Computed values

Within DFT-r2SCAN, missing O atom near the interface of amorphous HfO$_{2}$ with amorphous In$_{3}$GaZn$_{2}$O$_{8}$ (at a depth of 2.0 Å in amorphous HfO$_{2}$ from interface 1) (remark: one site in one model; shallow levels aren't counted; a lower structure may be missing) is found to have a stable charge across the gap of amorphous In3GaZn2O8 of 2 e.

substitutional tungsten (W_In) with additional hydrogen near the a-Al$_{2}$O$_{3}$/a-In$_{3}$GaZn$_{2}$O$_{8}$ heterointerface (at a depth of 2.5 Å in amorphous In$_{3}$GaZn$_{2}$O$_{8}$ from interface 1) was studied in HISS (remark: one site in one model; shallow levels aren't counted; includes a wider rearrangement of the stack; its depth differs with its charge), where its stable charge across the gap of amorphous In3GaZn2O8 equals 4 e.